DFT results

Compound  Space group  Functional  Result
Ho5NiPb3  P63/mcm  r2SCAN  Ho 5d contribution to N(EF) in states per eV per Ho atom 0.98; Ni 3d contribution to N(EF) in states per eV per Ni atom 0.41; Pb 6s contribution to N(EF) in states per eV per Pb atom 0.017; Pb 6p contribution to N(EF) in states per eV per Pb atom 0.21
BaMg2Ag  Cmcm  r2SCAN  Ba 5d contribution to N(EF) in states per eV per Ba atom 0.97; Ag 4d contribution to N(EF) in states per eV per Ag atom 0.027
SrNi₂In  R3m, #160  r2SCAN  Sr 4d contribution to N(EF) in states per eV per Sr atom 0.21; Ni 3d contribution to N(EF) in states per eV per Ni atom 0.69; In 5s contribution to N(EF) in states per eV per In atom 0.035; In 5p contribution to N(EF) in states per eV per In atom 0.49
Sc4Pd2PtAu  R-3m  r2SCAN  Sc 3d contribution to N(EF) in states per eV per Sc atom 0.58; Pd 4d contribution to N(EF) in states per eV per Pd atom 0.19; Pt 5d contribution to N(EF) in states per eV per Pt atom 0.14; Au 5d contribution to N(EF) in states per eV per Au atom 0.087